First-principles data

- the reaction Pt(C2H5)F5* + H* → PtF5* + C2H6* on Pt(111): optB88-vdW//rev-vdW-DF2 (remark: this method puts whole depositions too far uphill) reaction energy with each species adsorbed separately 0.29 eV
- Ru(10-10) bearing 1.1 terrace F per nm², etch step *RuF4 + *F → RuF5(g) (the Ru is an adatom, and takes F from the terrace), 0.92 nm² slab cell: RPBE//r2SCAN+rVV10 (remark: not checked against measurements; its electronic state is in doubt; r2SCAN+rVV10's magnetism here may be an artefact) ΔE_rxn with the product adsorbed in its lowest-energy form found 0.18 eV
- reaction Ni(tmeda)(C2H5)Cl* → Ni(tmeda)(C2H4)Cl* + H* on Al-terminated Ni2Al3(10-11), tmeda: tetramethylethylenediamine: optB88-vdW//rev-vdW-DF2 (remark: this method puts whole depositions too far uphill; a bond is so stretched that an adsorbate may be little more than its pieces; a pose with a barely broken bond is lower) reaction energy with each species adsorbed separately 0.17 eV
- Si(110) with a monolayer of H (one on each outermost Si atom), etch step (*Si)Si(OH)3 + H2O(g) → *SiH + Si(OH)4(g) (H2O breaking the last Si-Si back bond; once the site has reacted with 2 H2O), A_cell = 1.25 nm²: rev-vdW-DF2//r2SCAN+rVV10 (remark: not checked against measurements; may include the relief of strain in an etched pit) energy of the separated products relative to the separated reactants -2.32 eV, E(adsorbed products) − E(separated reactants) -2.69 eV, desorption energy of the gas-phase product 0.37 eV